{"compound": "Fd-3m Si_(1−x)Bi_x with x = 1.56% (7.7×10²⁰ substitutional Bi atoms per cm³)", "system": "non-SOC calculation, ordered array of neutral impurities, host at its undoped r2SCAN lattice constants", "method": "DFT (r2SCAN)", "remark": "not checked against measurements", "E_F − E_C (undoped host with the same number of electrons in jellium) [eV]": 0.237}